Simulation summary

When Pt₄O₄SeS₃ (#156) is calculated with rVV10, the E_f is -0.47 eV/atom.
We ran PBE on Sc2Ga3AlN6 (P3m1) (remark: doubtful: it includes the strain energy of another functional's geometry) and found that its E_f is -0.79 eV/atom.